First-principles data

HSE06 on r²SCAN+rVV10 geometries predicts that H impurity replacing O at the 180° DW on (010) in the polar o-phase (Pca2_1) of Hf0.5Zr0.5O2 (tetragonal distortion in antiphase across a Pbca-like boundary, polar layers not offset, cation planes alternating along the c axis, net charge +1, defect at nonpolar parent coordinates (0.25, 0.25, 0.25), O site of coordination number 4, 53 Å² of boundary per defect, boundary motion with O traversing the cation plane) (remark: not checked against measurements) has a barrier for the same area of wall without the defect of 0.849 eV.

LDA on r²SCAN+rVV10 geometries predicts that substitutional F on the O site at the 180° domain wall lying in the (100) plane of tetragonal PbTiO3 (epitaxially strained to SrTiO3 (a and b fixed), charge state q = +1, defect at fractional coordinates (0.5, 0.5, 0) of the non-polar parent cell, one defect per 65 Å² of wall, planar wall motion) (remark: not checked against measurements; may not be converged with the cell's length) has a barrier for the same area of wall without the defect of 0.360 eV.

r²SCAN+rVV10 gives an Al_Zr–V_O pair at the 180° domain wall lying in the (010) plane of the polar o-phase (Pca2₁) of ZrO2 (wall: locally Pbca with tetragonal pattern reversed and polar layers in register, charge: +1, defect positions: (0, 0, 0) and (0.25, -0.25, 0.25) in nonpolar parent cell, site: O (CN 3), wall area per complex: 54 Å², wall motion: O crosses cation plane) (remark: not checked against measurements) a barrier for the same area of wall without the defect of 0.656 eV.

LDA on r²SCAN+rVV10 geometries gives an La_Hf–V_O pair at the 180° domain wall lying in the (100) plane of the polar o-phase (Pca2₁) of Hf0.5Zr0.5O2 (with the tetragonal pattern reversed and the polar layers in register, cations ordered in planes that alternate along c, charge +1, defect at (0, 0, 0) and (-0.25, -0.25, 0.25) of the non-polar parent's cell, 3-fold O site, one defect per 51 Å² of wall, wall moving with oxygen crossing the cation plane) (remark: not checked against measurements) a barrier for the same area of wall without the defect of 0.138 eV.

PBEsol on r²SCAN+rVV10 geometries gives lanthanum substituted for hafnium at the head-to-tail 90° domain wall on the (011) plane of HfO2 (space group Pca2_1) (twin variants related by abc → acb, charge state -1, defect coordinates (0.5, 0.5, 0) referred to the paraelectric parent cell, one defect in 74 Å² of wall, wall moves by O displacements within the original cation tetrahedra) (remark: not checked against measurements) a barrier for the same area of wall without the defect of 0.079 eV.

r²SCAN+rVV10 gives aluminum substituted for hafnium at the head-to-tail 90° domain wall on the (011) plane of HfO2 (space group Pca2_1) (twin variants related by abc → acb, charge state -1, defect coordinates (0.5, 0.5, 0) referred to the paraelectric parent cell, one defect in 74 Å² of wall, wall moves by O displacements within the original cation tetrahedra) (remark: not checked against measurements) a barrier for the same area of wall without the defect of 0.069 eV.

r²SCAN on r²SCAN+rVV10 geometries gives an Y_Hf–V_O pair at the 180° domain wall lying in the (100) plane of the polar o-phase (Pca2₁) of HfO2 (with the tetragonal pattern reversed and the polar layers in register, charge +1, defect at (0, 0, 0) and (0.25, -0.25, -0.25) of the non-polar parent's cell, 3-fold O site, one defect per 51 Å² of wall, wall moving with oxygen crossing the cation plane) (remark: not checked against measurements) a barrier for the same area of wall without the defect of 0.090 eV.

PBEsol on r²SCAN+rVV10 geometries predicts that an O-site vacancy at the (010)-plane 180° domain wall in Pca2₁ orthorhombic HfO2 (tetragonal order reversed and polar layers in registry across the DW (local Pbca structure), defect charge +1, site (0.25, 0.25, 0.25) of the nonpolar reference cell, O site coordination 4, 1 defect/53 Å² of DW, DW propagation by O displacement across the cation plane) (remark: not checked against measurements) has a barrier for the same area of wall without the defect of 0.806 eV.

LDA on r²SCAN+rVV10 geometries gives Y impurity replacing Hf at the 180° DW on (010) in the polar o-phase (Pca2_1) of Hf0.5Zr0.5O2 (with the tetragonal pattern kept and the polar layers in register, cations ordered in planes that alternate along c, at -2% biaxial strain across the polar axis, charge -1, defect at (0, 0, 0) of the non-polar parent's cell, one defect per 53 Å² of wall, wall moving with oxygen staying in its cation tetrahedron) (remark: not checked against measurements) a barrier for the same area of wall without the defect of 0.204 eV.

LDA on r²SCAN+rVV10 geometries gives Si in place of Al at the 180° domain wall on (10-10) in wurtzite AlN (the zigzag inversion boundary IDB*, at -2% biaxial strain across the polar axis, charge +1, one defect per 92 Å² of wall, wall moving held flat) (remark: not checked against measurements) a barrier for the same area of wall without the defect of 3.702 eV.

r²SCAN+rVV10 gives Al impurity replacing Hf at the 180° DW on (110) in the polar o-phase (Pca2_1) of Hf0.5Zr0.5O2 (with the tetragonal pattern reversed and the polar layers in register, cations ordered in planes that alternate along c, charge -1, defect at (0.5, 0.5, 0) of the non-polar parent's cell, one defect per 74 Å² of wall, wall moving with oxygen crossing the cation plane) (remark: not checked against measurements; depends on the cell's width) a barrier for the same area of wall without the defect of 0.245 eV.

r²SCAN on r²SCAN+rVV10 geometries predicts that tetragonal PbTiO3 with an oxygen vacancy at a 180° domain wall on the (100) plane (epitaxially strained to SrTiO3 (a and b fixed), charge state q = +2, defect at fractional coordinates (0.5, 0.5, 0) of the non-polar parent cell, one defect per 65 Å² of wall, planar wall motion) (remark: not checked against measurements) has a barrier for the same area of wall without the defect of 0.331 eV.

PBEsol on r²SCAN+rVV10 geometries predicts that a nitrogen vacancy located in the (21-30) 180° domain wall of wurtzite-structure AlN (IDB* inversion domain boundary, kinks every 2½ unit cells, wall step by motion of these kinks, defect charge +1, 1 defect per 82 Å² of wall) (remark: not checked against measurements) has a barrier for the same area of wall without the defect of 0.940 eV.

HSE06 on r²SCAN+rVV10 geometries gives Sr in place of Hf at the 180° domain wall on (010) in polar orthorhombic (Pca21) HfO2 (with the tetragonal pattern kept and the polar layers in register, charge -2, defect at (0, 0, 0) of the non-polar parent's cell, one defect per 53 Å² of wall, wall moving with oxygen staying in its cation tetrahedron) (remark: not checked against measurements) a barrier for the same area of wall without the defect of 0.254 eV.

LDA on r²SCAN+rVV10 geometries gives substitutional N on the O site at the 180° domain wall lying in the (100) plane of tetragonal PbTiO3 (epitaxially strained to SrTiO3 (a and b fixed), charge state q = -1, defect at fractional coordinates (0, 0.5, 0.5) of the non-polar parent cell, one defect per 65 Å² of wall, planar wall motion) (remark: not checked against measurements; may not be converged with the cell's length) a barrier for the same area of wall without the defect of 0.360 eV.

PBEsol on r²SCAN+rVV10 geometries predicts that C on the N site at the 180° domain boundary on the (10-10) plane in wurtzite AlN (IDB* zigzag wall, q = -1, 185 Å² of wall per defect, wall kept planar as it moves) (remark: not checked against measurements) has a barrier for the same area of wall without the defect of 5.594 eV.

HSE06 on r²SCAN+rVV10 geometries gives a vacancy of O at the 180° domain wall on (110) in polar orthorhombic (Pca21) Hf0.5Zr0.5O2 (with the tetragonal pattern reversed and the polar layers in register, cations ordered in planes that alternate along c, charge +2, defect at (0.25, 0.75, 0.25) of the non-polar parent's cell, 3-fold O site, one defect per 74 Å² of wall, wall moving with oxygen crossing the cation plane) (remark: not checked against measurements; depends on the cell's width) a barrier for the same area of wall without the defect of 0.283 eV.

HSE06 on r²SCAN+rVV10 geometries predicts that Sc substituting for Al paired with an N vacancy at the 180° domain wall on (21-30) in wurtzite AlN (kinked IDB*, kink spacing 2½ cells, migrating by kink motion, charge state +1, defect at fractional coordinates (0.333, 0.667, 0) and (0.333, 0.667, 0.5) of the nonpolar parent cell, one defect per 82 Å² of wall) (remark: not checked against measurements) has a barrier for the same area of wall without the defect of 1.011 eV.

HSE06 on r²SCAN+rVV10 geometries predicts that paired Sc_Al and O_N substituents at the 180° DW on (10-10) in wz-AlN (IDB*-type inversion domain wall (zigzag), defect in the +1 charge state at (0.333, 0.667, 0) and (0.667, 0.333, 0) of the non-polar reference cell, areal defect density 1/93 Å⁻², flat-wall migration) (remark: not checked against measurements) has a barrier for the same area of wall without the defect of 3.071 eV.

PBEsol on r²SCAN+rVV10 geometries gives N impurity replacing O at the 180° DW on (010) in the polar o-phase (Pca2_1) of HfO2 (tetragonal order reversed and polar layers in registry across the DW (local Pbca structure), defect charge -1, site (0.25, 0.25, 0.25) of the nonpolar reference cell, O site coordination 4, 1 defect/53 Å² of DW, DW propagation by O displacement across the cation plane) (remark: not checked against measurements) a barrier for the same area of wall without the defect of 0.806 eV.

LDA on r²SCAN+rVV10 geometries predicts that F in place of O at the 180° domain wall on (11-20) in R3c LiNbO3 (the Y wall, charge +1, defect at (0.25, 0.625, 0.875) of the non-polar parent's rhombohedral cell, one defect per 82 Å² of wall) (remark: not checked against measurements) has a barrier for the same area of wall without the defect of 0.141 eV.

r²SCAN+rVV10 predicts that substitutional Al on the Ti site at the 180° domain wall lying in the (100) plane of tetragonal BaTiO3 (epitaxially strained to SrTiO3 (a and b fixed), charge state q = -1, defect at fractional coordinates (0.5, 0.5, 0.5) of the non-polar parent cell, one defect per 65 Å² of wall, planar wall motion) (remark: not checked against measurements) has a barrier for the same area of wall without the defect of 0.296 eV.

r²SCAN on r²SCAN+rVV10 geometries gives substitutional K on the Ba site at the 180° domain wall lying in the (100) plane of tetragonal BaTiO3 (epitaxially strained to SrTiO3 (a and b fixed), charge state q = -1, defect at fractional coordinates (0, 0, 0) of the non-polar parent cell, one defect per 65 Å² of wall, planar wall motion) (remark: not checked against measurements) a barrier for the same area of wall without the defect of 0.312 eV.

LDA on r²SCAN+rVV10 geometries predicts that Hf on the Al site at the 180° domain boundary on the (21-30) plane in wurtzite AlN (IDB* inversion domain boundary, kinks every 2½ unit cells, wall step by motion of these kinks, defect charge +1, 1 defect per 123 Å² of wall) (remark: not checked against measurements) has a barrier for the same area of wall without the defect of 1.448 eV.